When the H–F complex (H_{i}–F_{i}) in baddeleyite-type HfO2 (charge -1, spin 1/2, about C1 symmetry, nucleus: Hf with 7 O at 2.04 to 2.25 Å, 5.67 Å from the atom with the most spin) is calculated with hybrid DFT (HSE06) (remark: hardly checked against measurements for such a metal; this charge is never the stable one; the orbital term is left out, and may be large; the isotropic part lacks core polarization), the principal component of A(¹⁷⁷Hf) with the smallest absolute value is 14.6 MHz, the ¹⁷⁷Hf HFC principal value A_ii (second largest in magnitude) is 15.5 MHz and the largest-magnitude principal value of the ¹⁷⁷Hf hyperfine tensor is 15.8 MHz.

We ran hybrid DFT (HSE06) on the vacancy–Al complex (v_{O}–Al_{Zr}) in HfZrO4 in Pc (polar orthorhombic phase, Hf and Zr in alternate (001) planes, charge +2, spin 1/2, on the O site with 2 Hf and 2 Zr at a mean 2.19 Å, about C1 symmetry, nucleus: Hf with 6 O at 2.00 to 2.21 Å, 3.26 Å from the atom with the most spin) (remark: the isotropic part lacks core polarization) and found that its principal component of A(¹⁷⁷Hf) with the smallest absolute value is -3.89 MHz, its ¹⁷⁷Hf HFC principal value A_ii (second largest in magnitude) is -4.02 MHz and its largest-magnitude principal value of the ¹⁷⁷Hf hyperfine tensor is -4.57 MHz.